When trigonal Au₃Ag₂In₄ (space group P3m1, no. 156) is calculated with DFT-LDA, the density of electronic states g(E) within roughly 0.4 eV on either side of the Fermi level is 0.359 states/eV per atom. When the (11-20) surface of CoPt3Cu3 (space group R3m) (5.3 Å film) is calculated with r2SCAN meta-GGA, the E_vac − EF is 4.89 eV. We ran HSE06 hybrid DFT on cubic beryllium carbide (space group Fm-3m, no. 225) and found that its calculated Eg is 1.92 eV. When the (001) monoclinic Na₅InS₄ surface (space group P2₁/m, no. 11) (15.6 Å thick) is calculated with HSE06 hybrid DFT, the mean nearest-neighbour (NN) spacing is 2.603 Å, the film thickness measured between the outermost atomic centers is 14.55 Å and the smallest interatomic separation is 2.458 Å. When cubic YAg₅ (space group F-43m, no. 216) is calculated with MS1, the density of electronic states g(E) within roughly 0.4 eV on either side of the Fermi level is 0.492 states/eV per atom. When tetragonal Li₄Sr₄Bi₃Sb (space group I4mm, no. 107) is calculated with r2SCAN meta-GGA, the mean atomic volume is 29.0 Å^3/atom. When a chlorine dopant on a sulfur site in a sheet of GdSI (1 out of 12) is calculated with HISS, the EA is 3.72 eV. When rhombohedral copper disulfide (space group R-3m, no. 166) is calculated with vdW-DF-C09 (remark: doubtful: it includes the strain energy of another functional's geometry), the ΔEf is -0.28 eV/atom. When the (100) surface of Ta3Pd (space group Cmmm) (3.4 Å film) is calculated with DFT (PBEsol), the E_surf is 2.81 J m-2. We ran N12 on tetragonal NiCu₈ (space group I4/mmm, no. 139) (remark: doubtful: it includes the strain energy of another functional's geometry) and found that its ΔEf is 0.00 eV/atom. When the (11-20) trigonal Ge₃SeTe₂ surface (space group P3m1, no. 156) (6.1 Å thick) is calculated with LAK (remark: doubtful: it includes the strain energy of another functional's geometry), the E_surf is 0.30 J m-2. We ran DFT-LDA on monoclinic Sc₅SiSe₂S₂ (space group C2/m, no. 12) and found that its density of electronic states g(E) within roughly 0.4 eV on either side of the Fermi level is 0.421 states/eV per atom and its mixing energy relative to Sc₅SiSe₄ and Sc₅SiS₄ in the I4/m structure is 10.59 meV atom⁻¹. We ran HSE12s on the (100) gadolinium aluminate perovskite surface (8.0 Å thick) and found that its magnetic moment per atom is 1.40 Bohr magnetons per atom. We ran HSE12+SOC on the (100) orthorhombic bismuth cobaltite surface (space group Pnma, no. 62) (10.9 Å thick) and found that its calculated smallest valence-to-conduction band gap at the same k-point is 2.276 eV. When an arsenic dopant on a phosphorus site (4-fold site) in tetragonal LaCu₄P₃ (space group P4/mmm, no. 123) (1 out of 12) is calculated with SevenNet-0 (machine-learned potential) (remark: doubtful: it relaxed to a cell whose proportions differ from the given one's by over 8%), the energy of substitution is 0.25 eV. When a silicon dopant on a boron site (site 1 of 2) in orthorhombic GaB₄P₅ (space group Imm2, no. 44) (1 out of 12) is calculated with HSE06 hybrid DFT (remark: doubtful: the cell isn't fully relaxed), the energy of substitution is 1.74 eV. We ran HSE12 on Se substituting for Te (site 1 of 3) in Sc4SiTe3 (space group P2/c) (1 in 12) and found that its density of electronic states g(E) within roughly 0.4 eV on either side of the Fermi level is 0.323 states/eV per atom. When a neutral nitrogen monovacancy (next to 2 Ca, 3 Y and 1 Zr) in monoclinic CaY₃Zr₂N₆ (space group C2/m, no. 12) (36-atom simulation cell) is calculated with r2SCAN meta-GGA, the average outward movement of the atoms coordinating the defect site is 0.081 Å and the max. displacement of host atoms is 0.205 Å. When the (001) monoclinic Co₂PtNi₈ surface (space group C2/m, no. 12) (10.7 Å thick) is calculated with PBEsol+DMFT, the maximum long-time d-shell magnetic moment in the paramagnetic phase is 1.749 μ_B and the largest instantaneous d-shell magnetic moment is 1.922 μ_B. We ran HSE06 hybrid DFT on the (11-20) trigonal MgAcReO₆ surface (space group P312, no. 149) (5.2 Å thick) and found that its calculated smallest valence-to-conduction band gap at the same k-point is 2.854 eV. We ran SG4 on Ga6AlP2As5 (space group Cm) and found that its calculated maximum gap around the Fermi energy is 0.950 eV and its calculated gap between the highest occupied and lowest unoccupied levels is 0.950 eV. When Ti substituting for Ge in chalcopyrite ZnGeP2 (space group I-42d) (1 in 8) is calculated with DFT (PBEsol), the energy of substitution is -0.23 eV. We ran r2SCAN+D3(BJ) on orthorhombic LaSc₃H₄I₈ (space group Imm2, no. 44) and found that its mixing energy relative to LaHI₂ and ScHI₂ in the P63/mmc structure is 28.51 meV atom⁻¹. When the (100) tetragonal AlB₂N₂P surface (space group I-4m2, no. 119) (4.5 Å thick) is calculated with r2SCAN+D3(BJ)-ATM, the calculated Eg is 0.00 eV.